First-principles data

Crystal; Case; Theory; Result
(100)-oriented Si0.5Ge0.5 (2×1 surface reconstruction, termination of 1 Cl/dimer atom); recoil ejection of SiCl from the surface, kick along the outward normal to the group SiCl as a whole, which has 3 Si-Ge bonds to the surface and whose Si lies 2.03 Å below the highest atom, 1.22 nm² cell at 0 K, one trajectory after a recoil of 7.69 eV; r2SCAN molecular dynamics; "normal translational energy of SiCl at t = 125.2 fs 1.18 eV; normal translational energy of SiCl at t = 150.55 fs 1.00 eV; normal translational energy of SiCl at t = 179.85 fs 0.87 eV"
(111)-oriented Si slab with each top Si atom singly terminated by Cl; recoil ejection of SiCl from the surface, kick 25° from the outward normal at a random open azimuth to the group SiCl as a whole, which has 3 Si-Si bonds to the surface and whose Si lies 2.06 Å below the highest atom, 1.15 nm² cell at 0 K, one trajectory after a recoil of 9.819 eV; r2SCAN molecular dynamics; "normal translational energy of SiCl at t = 11.27 fs 7.12 eV; normal translational energy of SiCl at t = 21.69 fs 5.43 eV; normal translational energy of SiCl at t = 37.35 fs 3.46 eV; normal translational energy of SiCl at t = 54.16 fs 2.62 eV; normal translational energy of SiCl at t = 71.31 fs 2.21 eV; normal translational energy of SiCl at t = 92.53 fs 1.83 eV"